YPd<sub>3</sub>S<sub>4</sub>(110) (No. 223) by r2SCAN → surface energy σ 0.89 J/m²